DFT results

Within HSE06 with spin–orbit coupling, free holes in caesium silver indium chloride double perovskite (Fm-3m, no. 225) is found to have a (PF/τ)_max (300 K) of 29 ×10¹⁰ W/(m K² s), a (PF/τ)_max (600 K) of 51 ×10¹⁰ W/(m K² s) and a (PF/τ)_max (900 K) of 65 ×10¹⁰ W/(m K² s).